Simulation summary

We ran DFT (PBEsol) on Mg$_3$Li$_2$Au [P$\bar{3}$m1, No. 164] (+1.5% biaxial strain in the (10-10) plane) and found that its mean atomic volume is 18.3 Å³ per atom.